Simulation summary

Compound & Space group & Method & Calculated max. energy gap near EF [eV] & Calculated E_LUMO − E_HOMO [eV] \\
\hline
SiCO₄ & P1 & HSE06@PBE & 8.347 & 8.347 \\